CNbRuV (P$\bar{6}$m2) by r2SCAN → atomic volume 12.6 Å³/atom
AlIrMgTi (F$\bar{4}$3m) by SCAN+rVV10 → atomic volume 14.7 Å³/atom